Calculated properties

| formula | symmetry | system | theory | calculated widest gap near the Fermi level [eV] | calculated gap between filled and empty levels [eV] |
|---|---|---|---|---|---|
| Sn₂Pt₂TiZr | R3m | neutral Pt on the Zr site (PtZr), supercell size: 24 atoms | HSE06 | 0.650 | 0.085 |